DFT results

rev-vdW-DF2//r2SCAN+rVV10 predicts that the etch step CF3I(g) → CF3 (on 1 O) + I (on 2 Hf), with the surface's O-Hf and Hf-O formed, and O-Hf and Hf-O parted (CF3I breaking its C-I bond) on bare (001) surface of monoclinic HfO<sub>2</sub> (1.06 nm² cell) (remark: not checked against measurements; the surface is metastable, as it has a lower form) has an adsorption energy E<sub>ads</sub> prior to reaction, with negative values for exothermic adsorption of -0.59 eV and a ΔE<sub>rxn</sub> (separated reactants → product) of -2.56 eV.